DFT results

pristine Mo(110), surface Mo atom (bonded to 10 Mo, and to Cl of the adsorbate; level with the adsorbate-free surface's top heavy atom) beside intact adsorbed HfCl4, coverage 0.89 × 10¹⁴ cm⁻² / RPBE ΔSCF on r2SCAN+rVV10 geometries (remark: its lab check passed, but had no case like this) / core-level Mo 3d5/2 binding energy (from the Fermi level, calibrated to one measured line): 227.72 eV / core-level Mo 3d5/2 binding-energy shift (relative to the substrate's own line): -0.17 eV